First-principles data

According to HSE06 hybrid DFT, Al4P4SZn [P3m1, #156] has a net magnetic moment of 0.0 μB/atom.
According to r2SCAN meta-GGA, AlCu4Li2Si [P4/mmm, #123] has a shear modulus of 56 GPa and a Young's modulus of 143 GPa.